DFT results

rev-vdW-DF2 gives IrRu (R-3m) (remark: doubtful: it includes the strain energy of another functional's geometry) an enthalpy of formation of 0.00 eV atom⁻¹.

AM05 predicts that the (001) surface of SrSi2 (P4132) (4.9 Å film) (remark: doubtful: it includes the strain energy of another functional's geometry) has a surface energy σ of 0.91 J/m².

GGA-PBEsol predicts that Cl substituting for Se in a sheet of WMoS2Se2 (under +2.25% of biaxial strain in its plane, 12.5% Cl) (remark: doubtful) has a total spin moment m_s of the cell of 0.998 Bohr magnetons and a maximum local spin moment of 0.228 Bohr magnetons.

PET-MAD-S 1.6 (machine-learned potential) predicts that ellisite (Tl3AsS3) (R3m) has an enthalpy of formation of -0.43 eV atom⁻¹.